First-principles data

According to r²SCAN, Rh2SbTe3 (Pm) has a free-carrier plasma energy without interband screening of 3.13 eV, an unscreened plasma energy (minimum over polarisation directions) of 2.81 eV, a lowest-energy plasmon of 18.15 eV, a solar absorptance of an opaque sample of 53 %, a visible transmittance T_vis at a film thickness of 10 nm of 21 % and an energy width ΔE of the hyperbolic window of 0.00 eV.
At the r²SCAN level, Rh2PdAl8 (P-1) shows a free-carrier plasma energy without interband screening of 4.88 eV, an unscreened plasma energy (minimum over polarisation directions) of 3.78 eV, a lowest-energy plasmon of 18.10 eV, a Q_LSP (−ε′/ε″) at 633 nm of 0.11, a solar absorptance of an opaque sample of 40 % and a visible transmittance T_vis at a film thickness of 10 nm of 28 %.
At the r²SCAN level, Pd₆As (P4/mmm, tetragonal) shows a free-carrier plasma energy without interband screening of 4.71 eV, an unscreened plasma energy (minimum over polarisation directions) of 4.23 eV, a Q_LSP (−ε′/ε″) at 633 nm of 0.33, a solar absorptance of an opaque sample of 36 %, a visible transmittance T_vis at a film thickness of 10 nm of 26 % and an energy width ΔE of the hyperbolic window of 0.00 eV.
At the r²SCAN+rVV10 level, Cs₃Sn₄Br₁₂ (Im-3m, cubic) shows a free-carrier plasma energy without interband screening of 2.18 eV, a lowest-energy plasmon of 0.98 eV, an interband absorption edge of 2.14 eV, a width of the transparent window on the high-energy side of the plasmon of 1.16 eV, a solar absorptance of an opaque sample of 78 % and a visible transmittance T_vis at a film thickness of 10 nm of 75 %.
According to r²SCAN, MnRhGa₂ (P4/mmm, tetragonal) has a free-carrier plasma energy without interband screening of 5.45 eV, an unscreened plasma energy (minimum over polarisation directions) of 4.83 eV, a lowest-energy plasmon of 18.20 eV, a Q_LSP (−ε′/ε″) at 633 nm of 0.01, a solar absorptance of an opaque sample of 44 % and a visible transmittance T_vis at a film thickness of 10 nm of 32 %.
According to r²SCAN, NaCu4As2 (R-3m) has a free-carrier plasma energy without interband screening of 4.18 eV, an unscreened plasma energy (minimum over polarisation directions) of 0.65 eV, a lowest-energy plasmon of 1.47 eV, a width of the transparent window on the high-energy side of the plasmon of 0.00 eV, a solar absorptance of an opaque sample of 54 % and a visible transmittance T_vis at a film thickness of 10 nm of 34 %.
At the r²SCAN level, YCuAl₂ (R-3m, rhombohedral) shows a free-carrier plasma energy without interband screening of 3.68 eV, an unscreened plasma energy (minimum over polarisation directions) of 2.81 eV, a lowest-energy plasmon of 14.62 eV, a solar absorptance of an opaque sample of 41 %, a visible transmittance T_vis at a film thickness of 10 nm of 21 % and an energy width ΔE of the hyperbolic window of 0.00 eV.
According to r²SCAN, YTiGe₃ (P6₃/mmc, hexagonal) has a free-carrier plasma energy without interband screening of 3.06 eV, a lowest-energy plasmon of 16.39 eV, a solar absorptance of an opaque sample of 46 %, a visible transmittance T_vis at a film thickness of 10 nm of 20 %, an energy width ΔE of the hyperbolic window of 0.00 eV and an avg. Im ε_inter for λ from 800 to 2500 nm of 30.
At the r²SCAN level, ScZnGa (P63mc) shows a free-carrier plasma energy without interband screening of 2.47 eV, an unscreened plasma energy (minimum over polarisation directions) of 1.64 eV, a lowest-energy plasmon of 14.19 eV, a Q_LSP (−ε′/ε″) at 633 nm of 0.19, a solar absorptance of an opaque sample of 45 % and a visible transmittance T_vis at a film thickness of 10 nm of 27 %.
According to r²SCAN, NiTi₆N₄ (Cmcm, orthorhombic) has a free-carrier plasma energy without interband screening of 3.00 eV, an unscreened plasma energy (minimum over polarisation directions) of 2.33 eV, a lowest-energy plasmon of 13.46 eV, a Q_LSP (−ε′/ε″) at 633 nm of 0.23, a solar absorptance of an opaque sample of 41 % and a visible transmittance T_vis at a film thickness of 10 nm of 31 %.
According to r²SCAN, Fe₂CoSi (P4mm, tetragonal) has a free-carrier plasma energy without interband screening of 3.52 eV, an unscreened plasma energy (minimum over polarisation directions) of 0.80 eV, a lowest-energy plasmon of 19.69 eV, a solar absorptance of an opaque sample of 42 %, a visible transmittance T_vis at a film thickness of 10 nm of 18 % and an energy width ΔE of the hyperbolic window of 0.07 eV.
According to r²SCAN, Ta₃Se₄ (P6₃/m, hexagonal) has a free-carrier plasma energy without interband screening of 1.96 eV, an unscreened plasma energy (minimum over polarisation directions) of 0.61 eV, a lowest-energy plasmon of 21.34 eV, a solar absorptance of an opaque sample of 61 %, a visible transmittance T_vis at a film thickness of 10 nm of 33 % and an energy width ΔE of the hyperbolic window of 0.25 eV.
According to r²SCAN, Ta2WMo3 (Cmmm) has a free-carrier plasma energy without interband screening of 7.31 eV, an unscreened plasma energy (minimum over polarisation directions) of 7.11 eV, a lowest-energy plasmon of 11.82 eV, a Q_LSP (−ε′/ε″) at 633 nm of 0.14, a solar absorptance of an opaque sample of 36 % and a visible transmittance T_vis at a film thickness of 10 nm of 23 %.
At the r²SCAN level, Sr₂CaAl₂Ge₂ (Immm, orthorhombic) shows a free-carrier plasma energy without interband screening of 2.35 eV, an unscreened plasma energy (minimum over polarisation directions) of 0.77 eV, a lowest-energy plasmon of 12.20 eV, an interband absorption edge of 0.50 eV, a solar absorptance of an opaque sample of 58 % and a visible transmittance T_vis at a film thickness of 10 nm of 26 %.
At the r²SCAN level, Mg2Pt3Al5 (Cmc21) shows a free-carrier plasma energy without interband screening of 4.21 eV, an unscreened plasma energy (minimum over polarisation directions) of 3.42 eV, a lowest-energy plasmon of 16.99 eV, a Q_LSP (−ε′/ε″) at 633 nm of 0.52, a solar absorptance of an opaque sample of 30 % and a visible transmittance T_vis at a film thickness of 10 nm of 25 %.
According to r²SCAN, Ca₃In (P6₃/mmc, hexagonal) has a free-carrier plasma energy without interband screening of 1.53 eV, a lowest-energy plasmon of 9.97 eV, a Q_LSP (−ε′/ε″) at 633 nm of 0.34, a solar absorptance of an opaque sample of 45 %, a visible transmittance T_vis at a film thickness of 10 nm of 35 % and an energy width ΔE of the hyperbolic window of 0.00 eV.
According to r²SCAN, Cr₅B₂P (I4/mcm, tetragonal) has a free-carrier plasma energy without interband screening of 2.86 eV, an unscreened plasma energy (minimum over polarisation directions) of 2.73 eV, a solar absorptance of an opaque sample of 42 %, a visible transmittance T_vis at a film thickness of 10 nm of 19 % and an avg. Im ε_inter for λ from 800 to 2500 nm of 45.
According to r²SCAN, TiRh₅Al₄ (P4/mmm, tetragonal) has a free-carrier plasma energy without interband screening of 4.15 eV, an unscreened plasma energy (minimum over polarisation directions) of 4.02 eV, a lowest-energy plasmon of 19.59 eV, a solar absorptance of an opaque sample of 45 %, a visible transmittance T_vis at a film thickness of 10 nm of 28 % and an energy width ΔE of the hyperbolic window of 0.00 eV.
At the r²SCAN level, Sr2ZnIn2 (C2/m) shows a free-carrier plasma energy without interband screening of 3.22 eV, an unscreened plasma energy (minimum over polarisation directions) of 2.42 eV, a lowest-energy plasmon of 10.39 eV, a Q_LSP (−ε′/ε″) at 633 nm of 0.35, a solar absorptance of an opaque sample of 43 % and a visible transmittance T_vis at a film thickness of 10 nm of 31 %.
At the r²SCAN level, Mg2BiN (R-3m) shows a free-carrier plasma energy without interband screening of 6.16 eV, an unscreened plasma energy (minimum over polarisation directions) of 0.35 eV, a lowest-energy plasmon of 2.20 eV, an interband absorption edge of 0.76 eV, a width of the transparent window on the high-energy side of the plasmon of 0.00 eV and a solar absorptance of an opaque sample of 42 %.
According to r²SCAN, Y2Pd3AuGa4 (P-4m2) has a free-carrier plasma energy without interband screening of 5.23 eV, an unscreened plasma energy (minimum over polarisation directions) of 4.03 eV, a lowest-energy plasmon of 13.20 eV, a Q_LSP (−ε′/ε″) at 633 nm of 1.0, a solar absorptance of an opaque sample of 32 % and a visible transmittance T_vis at a film thickness of 10 nm of 41 %.
At the r²SCAN level, RuPdPt2 (P4/mmm) shows a free-carrier plasma energy without interband screening of 6.63 eV, an unscreened plasma energy (minimum over polarisation directions) of 5.77 eV, a Q_LSP (−ε′/ε″) at 633 nm of 0.94, a solar absorptance of an opaque sample of 20 %, a visible transmittance T_vis at a film thickness of 10 nm of 13 % and an energy width ΔE of the hyperbolic window of 0.00 eV.
At the r²SCAN level, Ca₄Au₅Zn₂ (P2/m, monoclinic) shows a free-carrier plasma energy without interband screening of 4.56 eV, an unscreened plasma energy (minimum over polarisation directions) of 4.07 eV, a lowest-energy plasmon of 10.12 eV, a Q_LSP (−ε′/ε″) at 633 nm of 0.88, a solar absorptance of an opaque sample of 32 % and a visible transmittance T_vis at a film thickness of 10 nm of 39 %.
According to r²SCAN, AcMgZn2In (I-4m2) has a free-carrier plasma energy without interband screening of 4.54 eV, a lowest-energy plasmon of 11.57 eV, a solar absorptance of an opaque sample of 41 %, a visible transmittance T_vis at a film thickness of 10 nm of 21 %, an energy width ΔE of the hyperbolic window of 0.00 eV and an avg. Im ε_inter for λ from 800 to 2500 nm of 32.
According to r²SCAN, Sc₂Rh₅BeB₂ (P4/mbm, tetragonal) has a free-carrier plasma energy without interband screening of 3.29 eV, an unscreened plasma energy (minimum over polarisation directions) of 3.05 eV, a lowest-energy plasmon of 9.30 eV, a solar absorptance of an opaque sample of 48 %, a visible transmittance T_vis at a film thickness of 10 nm of 24 % and an energy width ΔE of the hyperbolic window of 0.00 eV.
At the r²SCAN+rVV10 level, Y8GeP3Te4 (R-3m) shows a free-carrier plasma energy without interband screening of 3.65 eV, an unscreened plasma energy (minimum over polarisation directions) of 2.67 eV, a lowest-energy plasmon of 1.24 eV, a width of the transparent window on the high-energy side of the plasmon of 0.08 eV, a solar absorptance of an opaque sample of 63 % and a visible transmittance T_vis at a film thickness of 10 nm of 52 %.
At the r²SCAN level, ZnGa₃Al (P-1, triclinic) shows a free-carrier plasma energy without interband screening of 9.24 eV, an unscreened plasma energy (minimum over polarisation directions) of 7.91 eV, a lowest-energy plasmon of 13.89 eV, a Q_LSP (−ε′/ε″) at 633 nm of 1.1, a solar absorptance of an opaque sample of 14 % and a visible transmittance T_vis at a film thickness of 10 nm of 7 %.
At the r²SCAN level, KScCu2P2 (P-3m1) shows a free-carrier plasma energy without interband screening of 2.12 eV, an unscreened plasma energy (minimum over polarisation directions) of 0.21 eV, a lowest-energy plasmon of 0.71 eV, a width of the transparent window on the high-energy side of the plasmon of 0.44 eV, a solar absorptance of an opaque sample of 62 % and a visible transmittance T_vis at a film thickness of 10 nm of 32 %.
According to r²SCAN+rVV10, BaGe2Te4 (I4/m) has a free-carrier plasma energy without interband screening of 2.73 eV, an unscreened plasma energy (minimum over polarisation directions) of 2.20 eV, a lowest-energy plasmon of 11.77 eV, a solar absorptance of an opaque sample of 65 %, a visible transmittance T_vis at a film thickness of 10 nm of 41 % and an energy width ΔE of the hyperbolic window of 0.00 eV.
At the r²SCAN level, YSc₂MgPd₄ (R-3m, rhombohedral) shows a free-carrier plasma energy without interband screening of 5.41 eV, a lowest-energy plasmon of 10.94 eV, a Q_LSP (−ε′/ε″) at 633 nm of 0.82, a solar absorptance of an opaque sample of 35 %, a visible transmittance T_vis at a film thickness of 10 nm of 50 % and an energy width ΔE of the hyperbolic window of 0.00 eV.
At the r²SCAN level, Pt₁₂CuSn₃ (P4/mmm, tetragonal) shows a free-carrier plasma energy without interband screening of 3.00 eV, an unscreened plasma energy (minimum over polarisation directions) of 1.75 eV, a lowest-energy plasmon of 22.65 eV, a Q_LSP (−ε′/ε″) at 633 nm of 0.01, a solar absorptance of an opaque sample of 39 % and a visible transmittance T_vis at a film thickness of 10 nm of 14 %.
According to r²SCAN, Mg3IrBi (Pmma) has a free-carrier plasma energy without interband screening of 5.18 eV, an unscreened plasma energy (minimum over polarisation directions) of 4.01 eV, a lowest-energy plasmon of 13.53 eV, a solar absorptance of an opaque sample of 41 %, a visible transmittance T_vis at a film thickness of 10 nm of 28 % and an energy width ΔE of the hyperbolic window of 0.00 eV.